monoclinic HfO2, space group P21/c, with Ca on 6.25% and Mo on 6.25% of cation sites, zero stress, one Hf28Ca2Mo2O64 special quasirandom structure (SQS); r²SCAN+rVV10; effective coordination number of O 3.3; mean bond length of O 2.114 Å